{"compound": "(100) surface of TiN, initially bare, with 22.4 oxygen atoms added per square nanometer", "system": "recoil ejection of Ti from the surface, Ti recoil perpendicular to and away from the surface, site 2.15 Å below the outermost atom, 5 Ti–O surface bonds, cell area 0.71 nm², 0 K", "method": "DFT (r2SCAN)", "mean length of its Ti-O bonds to the surface (before the kick) [Å]": 1.93, "Bader charge of the kicked Ti (before the kick) [e]": 2.18, "mean Bader charge of the O bonded to it (before the kick) [e]": -1.15}